DFT results

With PET-OMat-S (machine-learned potential), we obtain for Ca2Pt3Rh (R-3m) (strained +4.5% in shear between [1-100] and [0001]) a lowest zone-centre optic mode frequency (negative when imaginary) of 75.51 cm^-1.